A surface Ge atom (bonded to 3 Ge, and to Zn of the adsorbate; 0.4 Å below the adsorbate-free surface's top heavy atom) beside reacted ZnEt2 (split into C2H5Zn (on Ge) and C2H5 (on Ge)) on Ge(100)-p(2×2) (clean, buckled dimers) (θ = 0.78 nm⁻²) was studied in PBEsol ΔSCF on r2SCAN+rVV10 geometries (remark: its lab check passed, but had no case like this; a 3p hole stands in for the 3d one; other products may be lower), where its Ge 3d5/2 XPS binding energy referred to the vacuum level of the surface before adsorption and calibrated to a single measured peak equals 33.50 eV and its XPS chemical shift of Ge 3d5/2 from the substrate component equals -0.32 eV.